When PbSnS₂ (Pmm2, No. 25) is calculated with PBE, the unit-cell parameter a is 4.182 Å, the lattice constant b is 5.928 Å, the c is 4.262 Å, the mass per unit volume is 6.130 g/cm3 and the mean nearest-neighbour distance is 2.858 Å. When PbSnS2 (teallite, GeS type, Pnma) is measured, the density is 6.501 g/cm³ (298 K, X-ray diffraction).
We ran PBEsol on a 2D form of Sn₂Ge₂Se₅S₃ (+2.4% in-plane biaxial strain) and found that its hole effective mass (harmonic mean over directions) is 0.393 mₑ, its strain-induced change in total energy is 11.93 meV atom⁻¹ and its mean in-plane stress (σxx + σyy)/2 (negative in compression) is 2.032 N/m.
When Ga3Al5As8 (P3m1) (-1.2% biaxial strain in the (11-20) plane) is calculated with PBE, the mean atomic volume is 23.3 Å3/atom.
We ran r2SCAN on Ru₅Pt₃ (P6̄m2, No. 187) (under biaxial strain of +2.4% in the (0001) plane) and found that its mean atomic volume is 14.7 Å3/atom.
We ran PBE on Al₄NAs₃ (R3m, No. 160) (same cell size and shape as Ga₄NAs₃) and found that its theoretical band gap is 0.00 eV.
When In₃P₂Sb (I4̄m2, No. 119) (external pressure of 3 GPa) is calculated with SevenNet-l3i5 (machine-learned potential), the lowest zone-center optical phonon frequency (negative if imaginary) is 47.32 cm⁻¹.
When WO2Cl2 (Pmc21) (-1% uniaxial strain along [100]) is calculated with rev-vdW-DF2, the longest W bond length in the first coordination shell is 1.798 Å and the strain averaged over the two transverse directions is 0.028 %.
We ran PBEsol on WHfSi₂O₈ (Imm2, No. 44) (under biaxial strain of -1% in the (001) plane) and found that its strain-induced change in total energy is 3.088 meV atom⁻¹ and its average of the two in-plane principal stresses (tension taken as positive) is -4.729 GPa.
When CaPd₂Ge₂ (I4/mmm, No. 139) is calculated with AM05, the DOS within ~0.2 eV of EF is 0.508 states/eV per atom.
When ZrCoBi (F4̄3m, No. 216) is calculated with MACE-MPA-0 (machine-learned potential), the mean atomic volume is 20.0 Å3/atom.
We ran r2SCAN on Pb₅S₄Se (C2/m, No. 12) and found that its unit-cell parameter a is 14.10 Å, its lattice constant b is 4.253 Å, its c is 10.42 Å, its mass per unit volume is 7.587 g/cm3, its mean nearest-neighbour distance is 2.987 Å and its lattice angle β of the conventional cell is 119.5 deg.
When SnGeSc₄Te₈ (C222, No. 21) is calculated with PET-OMAD-S (machine-learned potential), the mean atomic volume is 28.9 Å3/atom.
We ran PBE+D3(BJ) on Bi6TeSe5 (P3m1) and found that its unit-cell parameter a is 4.253 Å, its c is 22.86 Å, its mass per unit volume is 8.237 g/cm3, its mean nearest-neighbour distance is 2.966 Å, its shortest bond length from Te to its first coordination sphere is 3.052 Å and its longest Te bond length in the first coordination shell is 3.052 Å.
We ran vdW-DF-cx on indium (I4₁/amd, No. 141) and found that its lowest zone-center optical phonon frequency (negative if imaginary) is 17.00 cm⁻¹.
We ran rev-vdW-DF2 on Ge₂SbGaTe₅ (P3m1, No. 156) (+1.2% [0001] uniaxial strain) and found that its strain averaged over the two transverse directions is -0.321 %.
When HfZrO4 (Pmmn) is calculated with r2SCAN, the mean atomic volume is 11.1 Å3/atom.
When TaWRu2 (Pmmm) (at 20 GPa) is calculated with r2SCAN, the theoretical band gap is 0.00 eV.
We ran PBEsol on Ge₃C (P6̄m2, No. 187) and found that its mass per unit volume is 5.493 g/cm3, its mean nearest-neighbour distance is 2.114 Å, its unit-cell parameter a is 3.600 Å, its c is 12.39 Å and its average distance from the C site to its 4 nearest neighbors is 2.033 Å.
When GeSiBi₂Cl₂ (Pmm2, No. 25) is calculated with PBE+D3(BJ), the mean atomic volume is 30.2 Å3/atom.
We ran PBEsol on PtPdSn8 (C222) (+1% uniaxial strain along [100]) and found that its DOS within ~0.2 eV of EF is 0.346 states/eV per atom, its strain-induced change in total energy is 0.515 meV atom⁻¹ and its uniaxial stress (tension positive) is 0.893 GPa.
We ran PBE+D3(BJ) on CaCdBr₄ (P2/m, No. 10) (+1.5% [001] uniaxial strain) (remark: without LO-TO splitting) and found that its highest optical phonon frequency at Γ is 224 cm⁻¹.
When Y₂Sc₂InN₅ (I4/mmm, No. 139) (under biaxial strain of -0.8% in the (001) plane) is calculated with PBEsol, the strain along the (001) plane normal is 0.502 %.
When CdHgAsCl (R3m, No. 160) (external pressure of 1 GPa) is calculated with PBEsol, the DOS within ~0.2 eV of EF is 0.136 states/eV per atom.
When NaCa (P4/mmm, No. 123) is calculated with PBE (remark: doubtful), the mean magnitude of the group velocity on the Fermi surface is 5.535 10⁵ m/s.